Computed values

Within r2SCAN+rVV10, the reaction Si-O + CH3OH → Si-OCH3 + H-O of one molecule with one Si-O bond in non-crystalline SiO<sub>2</sub> with 1 mol of OH per 6 mol of Si (simulation cell Si<sub>36</sub>O<sub>75</sub>H<sub>6</sub>) (one 1.64 Å bond taken as typical, in a 132° Si–O–Si linkage with 4 O on the attacked Si and 2 Si on the leaving-group O, once the product has formed) (remark: the glass is a bond-switching model) is found to have a distance of the departing oxygen atom from the attacked silicon atom of 2.79 Å, a distance of the molecule's oxygen atom from the attacked silicon atom of 1.61 Å, an internuclear distance r from the transferred H to the O of the attacking molecule of 2.25 Å and a leaving O–transferred H separation of 0.98 Å.

The reaction Si-O + H2S → Si-SH + H-O of one molecule with one Si-O bond in OSG network (SiCOH) of composition Si<sub>32</sub>C<sub>16</sub>O<sub>48</sub>H<sub>32</sub> whose bridging units are 25% CH<sub>2</sub> (single typical site, bond length 1.62 Å, target Si coordination: 4 O, leaving O coordination: 2 Si, bond angle at O: 136°, molecule alongside but not yet reacted) was studied in r2SCAN+rVV10 (remark: the glass is a bond-switching model), where its distance of the departing oxygen atom from the attacked silicon atom equals 1.62 Å, its distance of the molecule's sulfur atom from the attacked silicon atom equals 3.69 Å, its internuclear distance r from the transferred H to the S of the attacking molecule equals 1.34 Å and its leaving O–transferred H separation equals 2.72 Å.